Simulation summary

Task: estimate the DFT (PBEsol) result for SnLu4N2S in P-6m2.
Answer: lowest optical phonon at the zone centre (negative if imaginary) 57.68 cm⁻¹, resistivity from phonons at 300 K (in the basal plane) 14.27 μΩ cm, resistivity from phonons at 300 K (along c) 235.4 μΩ cm, electron-phonon coupling constant λ 0.248 and electrons' mean free path at 300 K 9.906 nm

Task: estimate the DFT (PBEsol) result for Cu3AuSc4 in P4/mmm (remark: without LO-TO splitting).
Answer: highest zone-center phonon 251 cm-1

Q: What does MACE-MPA-0 (machine-learned potential) give for BiY6O12 in R-3 (-4.5% biaxial strain in the (11-20) plane) (remark: without LO-TO splitting)?
A: The highest zone-center phonon is 652 cm-1.

Task: estimate the DFT (r2SCAN) result for ordered In0.125Ga0.375Al0.5As in R3m.
Answer: hole mass (harmonic mean over directions) 0.285 m_e

Q: What does PET-MAD-S 1.6 (machine-learned potential) give for ZrReSn2S8 in C2/m?
A: The formation energy is -0.77 eV/atom.

Q: What does DFT (r2SCAN) give for Ga3BAsSb2P in Pm?
A: The density is 5.318 g/cm³, the mean distance to the nearest neighbour is 2.297 Å, the lattice constant a is 5.610 Å, the lattice constant b is 3.964 Å, the lattice constant c is 7.996 Å and the β of the conventional cell is 90.19 °.

Task: estimate the SevenNet-l3i5 (machine-learned potential) result for CoTiSi in P4/nmm (at 5 GPa) (remark: without LO-TO splitting).
Answer: highest zone-center phonon 408 cm-1

In the lab, unstrained PtSi (B31, Pnma) shows a band gap of 0 eV (a metal, no gap).
Task: estimate the hybrid DFT (HSE06) result for orthorhombic PtSi in Pnma (+1% uniaxial strain along [001]).
Answer: theoretical band gap 0.00 eV

Task: estimate the DFT (PBEsol) result for CsNa2Sc3Se6 in Cm.
Answer: formation energy -1.53 eV/atom

Q: What does DFT (r2SCAN) give for ordered CaIn0.5Ga0.5N in P4mm (at 9 GPa)?
A: The lattice constant a is 3.490 Å, the lattice constant c is 7.659 Å, the density is 5.211 g/cm³, the mean distance to the nearest neighbour is 2.068 Å, the shortest distance from Ca to its first shell of neighbours is 2.316 Å and the longest distance from Ca to its first shell of neighbours is 2.474 Å.

Task: estimate the r2SCAN+SOC result for Ca9Te2Se in C2/m.
Answer: density of states within about 0.4 eV of the Fermi level 0.683 states/eV per atom

Task: estimate the HSEsol result for CsRb3S2 in P-4m2.
Answer: elastic Debye temperature 150.4 K

Q: What does HISS give for GaCoRuTi in F-43m (at 2 GPa) (remark: doubtful)?
A: The theoretical smallest direct gap is 0.763 eV.

Task: estimate the DFT (r2SCAN) result for Ni2InAuSn2 in P-4m2.
Answer: formation energy -0.13 eV/atom

Q: What does hybrid DFT (HSE06) give for ordered InP0.8Sb0.2 in Cm (+3% uniaxial strain along [100])?
A: The volume is 27.8 Å³/atom.

Q: What does DFT (PBEsol) give for AuPdLaCa in Amm2 (remark: without LO-TO splitting)?
A: The highest zone-center phonon is 178 cm-1.

Q: What does DFT (PBEsol) give for MnTiBa2O6 in Fm-3m (remark: not the ground state)?
A: The lowest optical phonon at the zone centre (negative if imaginary) is -53.39 cm⁻¹.

Task: estimate the PET-OMat-S (machine-learned potential) result for Hf2LiN3 in P-3m1.
Answer: elastic constant C44 35.67 GPa, Poisson's ratio (Hill average) 0.261, longitudinal speed of sound in a polycrystal 4.916 km/s, transverse speed of sound in a polycrystal 2.796 km/s and elastic Debye temperature 408.7 K

Task: estimate the DFT (r2SCAN) result for bismuth scandate (BiScO3) in R3c (remark: without LO-TO splitting).
Answer: highest zone-center phonon 668 cm-1

Q: What does MACE-MPA-0 (machine-learned potential) give for MgAlIn2 in I-4m2 (-1.5% biaxial strain in the (001) plane) (remark: without LO-TO splitting)?
A: The highest zone-center phonon is 185 cm-1.

Q: What does PBEsol+D3 give for CsK4CuO2Se in P4/mmm (+0.75% uniaxial strain along [001])?
A: The volume is 28.2 Å³/atom.

Task: estimate the DFT (r2SCAN) result for In5N4Sb in I-4.
Answer: density 6.807 g/cm³, mean distance to the nearest neighbour 2.238 Å, lattice constant a 8.266 Å, lattice constant c 5.368 Å and mean distance from the N site to its 4 nearest neighbours 2.205 Å

Q: What does DFT (r2SCAN) give for MnAl5 in P-62m (+1% biaxial strain in the (0001) plane)?
A: The theoretical band gap is 0.00 eV.

Q: What does DFT (r2SCAN) give for ordered Mg0.5Cd0.5S0.5Se0.5 in Pmm2 (at 0.5 GPa) (remark: without LO-TO splitting)?
A: The highest zone-center phonon is 340 cm-1.

Q: What does MACE-MPA-0 (machine-learned potential) give for TiHf3CN2 in I4mm (remark: without LO-TO splitting)?
A: The highest zone-center phonon is 548 cm-1.

Task: estimate the r2SCAN+rVV10 result for RuW2Ta3 in P4/mmm.
Answer: density of states within about 0.2 eV of the Fermi level 0.483 states/eV per atom

Q: What does r2SCAN+rVV10 give for Co2MnVTa2 in C2/m (remark: doubtful)?
A: The density of states within about 0.2 eV of the Fermi level is 0.875 states/eV per atom, the spin polarisation near the Fermi level is -5.01 % and the largest spin moment on one atom is 2.260 μB.

Q: What does DFT (PBEsol) give for Ag2Au3Cd3 in C2/m?
A: The transverse speed of sound in a polycrystal is 1.270 km/s and the elastic Debye temperature is 164.4 K.

Task: estimate the DFT (r2SCAN) result for Cs2NaLiS2 in P-4m2.
Answer: volume 28.4 Å³/atom

Q: What does GFN1-xTB (tight binding) give for hexagonal diamond tin in P6_3/mmc (-0.5% biaxial strain in the (0001) plane)?
A: The energy relative to the unstrained cell is 0.470 meV/atom and the mean in-plane stress, positive in tension is -0.516 GPa.

Task: estimate the DFT (r2SCAN) result for FeAlSr6O2 in Fm-3m (remark: doubtful: the run may have ended in a false, metastable or unconverged electronic or spin state).
Answer: highest zone-centre vibration of the computed cell 236.6 cm⁻¹

Q: What does DFT (PBEsol) give for Lu2Ba2O5 in Ima2?
A: The static dielectric constant is 17.0.